DFT results

Compound; Space group; Functional; Result
CoLi2Cl4; P2/m, no. 10; r²SCAN+U; "one-dimensional rms displacement of Li atoms at 0 K 0.106 Å; one-dimensional rms displacement of Co atoms at 0 K 0.050 Å; one-dimensional rms displacement of Cl atoms at 0 K 0.058 Å"
LaInAs2O8; I-4, no. 82; r2SCAN; "one-dimensional rms displacement of La atoms at 0 K 0.032 Å; one-dimensional rms displacement of In atoms at 0 K 0.038 Å; one-dimensional rms displacement of As atoms at 0 K 0.035 Å; one-dimensional rms displacement of O atoms at 0 K 0.058 Å"
MnSrBaO4; I4mm, no. 107; r²SCAN+U; "one-dimensional rms displacement of Ba atoms at 0 K 0.033 Å; one-dimensional rms displacement of Sr atoms at 0 K 0.039 Å; one-dimensional rms displacement of Mn atoms at 0 K 0.035 Å; one-dimensional rms displacement of O atoms at 0 K 0.057 Å"
scheelite-type europium orthovanadate; -; r2SCAN; "one-dimensional rms displacement of Eu atoms at 0 K 0.032 Å; one-dimensional rms displacement of V atoms at 0 K 0.037 Å; one-dimensional rms displacement of O atoms at 0 K 0.058 Å"